Computed values

Task: estimate the r2SCAN meta-GGA result for CaBi2O6 [P-31m].
Answer: cell length a 5.534 Å and lattice parameter c 4.999 Å

Q: What does GGA-PBEsol give for CaRhSi [P4/nmm]?
A: The cell length a is 4.075 Å, the lattice parameter c is 6.910 Å, the calculated density is 4.950 g/cm^3, the mean nearest-neighbour distance is 2.623 Å and the minimum interatomic distance is 2.405 Å.

Task: estimate the r2SCAN meta-GGA result for Au substituting for Ti in MoSi2-type Ti2Pd [I4/mmm] (1 in 18).
Answer: cell length a 3.088 Å, lattice parameter c 10.05 Å, mean dopant-site bond length (CN = 14) 2.967 Å and ΔV_atom/V_atom 0.246 %

Q: What does HSE06 hybrid DFT give for Ga substituting for Ta in B-tantalum pentoxide [C2/c] (25% Ga doping)?
A: The cell length a is 12.68 Å, the length of lattice vector b is 4.950 Å, the lattice parameter c is 5.529 Å, the mean dopant-site bond length (CN = 6) is 1.981 Å and the ΔV_atom/V_atom is 0.727 %.